With r2SCAN+rVV10, we obtain for Sn substituting for Si in BaSiO3 (P212121) (1 in 8) a substitution energy E_sub of 5.2 eV.
Calculations on a Mo substitutional on Hf in tetragonal Hf2TaPt9 (#123) (1 out of 4) with r2SCAN meta-GGA yield a substitution energy E_sub of 3.5 eV.
With r2SCAN+rVV10, we obtain for an Al substitutional on Si in tetragonal Sc5SiS4 (#87) (1 out of 4) a substitution energy E_sub of 1.8 eV.
Calculations on a Se substitutional on S (site 2 of 2) in monoclinic ordered Hf0.5Zr1.5S3 (#12) (1 out of 18) with SevenNet-l3i5 (machine-learned potential) yield a substitution energy E_sub of 0.4 eV.